First-principles data

Al3As5BGa (100) (Imm2, No. 44), film thickness 5.8 Å by r²SCAN (remark: doubtful) => E_vac − EF 5.21 eV
Ag2GaY8, (100) surface slab, thickness: approx. 8 Å, indexing: ordered cell, substitution: Li for outermost Ag by WC => E_vac − EF 2.34 eV
Al2FeSc (110) (P4/mmm, No. 123), film thickness 8.3 Å by LDA => E_vac − EF 4.08 eV
AsRhTi (10-10) (P-62m, No. 189), film thickness 16.7 Å by HSE06 => E_vac − EF 3.87 eV
ScPtPdIn (F-43m), (110) surface, 4.6 Å film by PBEsol => E_vac − EF 3.92 eV
FeIrTi2 (110) (Fm-3m, No. 225), film thickness 4.3 Å by rMS-RPBEl (remark: doubtful) => E_vac − EF 4.17 eV
Sc4Pd2AgIn (R-3m), (10-10) surface, 6.8 Å film by N12 => E_vac − EF 3.18 eV
MgSbZr (001) (I4/mmm, No. 139), film thickness 22.1 Å by r²SCAN+SOC => E_vac − EF 3.49 eV
GaSb (gallium antimonide) (I-4m2, No. 119), (100)-oriented surface, film thickness 5.5 Å by vdW-DF3-opt2 => E_vac − EF 4.67 eV; vs experiment: GaSb (F-43m): work function 4 eV (single crystal, (100) face, p-type)
CeRh2Sn2 (100) (P4/nmm, No. 129), film thickness 4.4 Å by PBEsol => E_vac − EF 3.88 eV
LaAs2 (P21/c), (010) surface, 3.4 Å film by rev-vdW-DF2 (remark: doubtful) => E_vac − EF 3.59 eV
AgCu3Ni2Sn2 (11-20) (R-3m, No. 166), film thickness 10.7 Å by PBEsol => E_vac − EF 4.63 eV
In6LaNi4 (001) (I-42m, No. 121), film thickness 14.2 Å by r²SCAN => E_vac − EF 4.37 eV
Cu2LaNi (001) (P-1, No. 2), film thickness 12.0 Å by HSE12s => E_vac − EF 3.68 eV
IrLaOSb (100) (P4/nmm, No. 129), film thickness 10.5 Å by PBEsol => E_vac − EF 3.62 eV
B1 americium phosphide (001), film thickness 16.8 Å by LDA => E_vac − EF 3.87 eV